| crystal | space group | system | method | remark | shortest As–P bond length, q = -1 [angstrom] | off-center displacement of As (charge state -1) [angstrom] |
|---|---|---|---|---|---|---|
| ordered Ga₀.₇₅Al₀.₂₅P | P4̄3m, #215 | arsenic dopant on a gallium site, ordered alloy | DD-RSH-CAM | this charge state isn't settled | 2.42 | 0.19 |